First-principles data

Formula	Symmetry	Case	Functional	Remark	⁷³Ge Fermi contact hyperfine interaction [MHz]	⁷³Ge axial hyperfine parameter b (defined by A∥ = a + 2b) [MHz]
germanium	-	mercury substitutional, at the measured lattice, charge -1, spin 1/2, about Cs symmetry, nucleus: Ge with 3 Ge at 2.42 to 2.43 Å and 1 Hg at 2.50 Å, 4.13 Å from the atom with the most spin	HSE06	probably depends on the cell's size; sensitive to the k-mesh; rough, as it's sensitive to the k-mesh; the isotropic part lacks core polarization	5.36	-0.29
alpha-quartz germania	P3121, #152	germanium-site aluminum complexed with oxygen-site nitrogen, charge +1, spin 1/2, about C1 symmetry, nucleus: Ge with 4 O at 1.71 to 1.77 Å, 4.21 Å from the atom with the most spin	DD-PBE0 on HSE06 geometries	the isotropic part lacks core polarization	-3.86	-0.34